DFT results

Task: estimate the r2SCAN meta-GGA result for an Y₃Si₅ contact to ZnSe(001).
Answer: interfacial energy -0.855 J/m^2

Q: What does r2SCAN meta-GGA give for a Pb contact to CdSe(10-10)?
A: The interfacial energy is 0.167 J/m^2.

Task: estimate the r2SCAN meta-GGA result for an In contact to BP(001).
Answer: interfacial energy 0.933 J/m^2

Task: estimate the r2SCAN meta-GGA result for a PdSi contact to ZnTe(110).
Answer: interfacial energy 0.764 J/m^2

Task: estimate the r2SCAN meta-GGA result for a Tb contact to GaP(001).
Answer: interfacial energy -3.00 J/m^2

Task: estimate the r2SCAN meta-GGA result for the copper–molybdenum interface.
Answer: interfacial energy 1.02 J/m^2 and ideal work of separation 3.59 J/m^2

Task: estimate the r2SCAN meta-GGA result for a Gd₃Si₅ contact to Ge(001).
Answer: interfacial energy -0.212 J/m^2

Task: estimate the r2SCAN meta-GGA result for Cu on GaSb(001).
Answer: interfacial energy 0.940 J/m^2

Task: estimate the r2SCAN meta-GGA result for Al on BAs(110).
Answer: interfacial energy 0.954 J/m^2

Q: What does r2SCAN meta-GGA give for an ErAs contact to Cd₂SeTe(001)?
A: The interfacial energy is -0.292 J/m^2.

Q: What does r2SCAN meta-GGA give for the copper–niobium interface?
A: The interfacial energy is 0.506 J/m^2 and the ideal work of separation is 3.27 J/m^2.

Task: estimate the r2SCAN meta-GGA result for a Gd contact to Cd₂SeTe(001).
Answer: interfacial energy -3.03 J/m^2

Q: What does r2SCAN meta-GGA give for a TiGe₂ contact to GaSb(110)?
A: The interfacial energy is 1.11 J/m^2.

Q: What does r2SCAN meta-GGA give for a WC contact to In₂AsP(110)?
A: The interfacial energy is 2.15 J/m^2.

Task: estimate the r2SCAN meta-GGA result for a LaGe contact to Ge(110).
Answer: interfacial energy 0.490 J/m^2

Q: What does r2SCAN meta-GGA give for an In contact to ZnS(001)?
A: The interfacial energy is -0.00522 J/m^2.

Q: What does r2SCAN meta-GGA give for ZrC on InP(110)?
A: The interfacial energy is 0.384 J/m^2.

Task: estimate the r2SCAN meta-GGA result for an In contact to BAs(110).
Answer: interfacial energy 0.838 J/m^2

Q: What does r2SCAN meta-GGA give for a LaSi₂ contact to InAlP₂(001)?
A: The interfacial energy is -0.137 J/m^2.

Q: What does r2SCAN meta-GGA give for a Gd contact to CdSe(000-1)?
A: The interfacial energy is -3.25 J/m^2.

Task: estimate the r2SCAN meta-GGA result for Cu on InAs(001).
Answer: interfacial energy 1.03 J/m^2

Task: estimate the r2SCAN meta-GGA result for an Au contact to InGaAs₂(110).
Answer: interfacial energy 0.526 J/m^2

Q: What does r2SCAN meta-GGA give for an Ag contact to InAs(110)?
A: The interfacial energy is 0.700 J/m^2.

Q: What does r2SCAN meta-GGA give for a ScGe contact to Si(110)?
A: The interfacial energy is 0.403 J/m^2.

Task: estimate the r2SCAN meta-GGA result for a HfN contact to Si(001).
Answer: interfacial energy 1.31 J/m^2

Q: What does r2SCAN meta-GGA give for a C₄₉-TiSi₂ contact to Si(110)?
A: The interfacial energy is 1.40 J/m^2.

Q: What does r2SCAN meta-GGA give for a Ti₅Ge₃ contact to CdS(0001)?
A: The interfacial energy is -0.478 J/m^2.

Task: estimate the r2SCAN meta-GGA result for a RhSi contact to InGaAs₂(001).
Answer: interfacial energy 1.29 J/m^2

Q: What does r2SCAN meta-GGA give for Pt on InGaP2(110)?
A: The interfacial energy is -1.47 J/m^2.

Task: estimate the r2SCAN meta-GGA result for a PdCoO₂ contact to Si(111).
Answer: interfacial energy -5.33 J/m^2

Q: What does r2SCAN meta-GGA give for LuSi on Si(111)?
A: The interfacial energy is 0.972 J/m^2.

Q: What does r2SCAN meta-GGA give for the molybdenum–lead interface?
A: The interfacial energy is 1.40 J/m^2 and the ideal work of separation is 1.94 J/m^2.